DFT results

compound & theory & remark & activation enthalpy at 298 K (from separated reactants, singlet path) [kJ/mol] \\
\hline
gas-phase protolysis WH2Cp2 + CH3CH2OH → WH2(CH3CH2O)Cp + CpH & PBE0-D3(BJ)//ωB97X-D3(BJ) & the same calculation in ωB97M-V missed its lab check on activation energies; part of the path wasn't followed, so the barrier may be higher & 135.0 \\
the gas-phase protolysis SiI3CH3 + HI → SiI4 + CH4 & ωB97M-V//ωB97X-D3(BJ) & this method missed its lab check on activation energies & 218.3 \\